Simulation summary

Task: estimate the hybrid DFT (HSE06) result for a neutral C vacancy (next to 6 Ti) in Ti5TaAl2C4 in P-3m1 (48-atom cell).
Answer: density of states within about 0.4 eV of the Fermi energy 0.293 states/eV per atom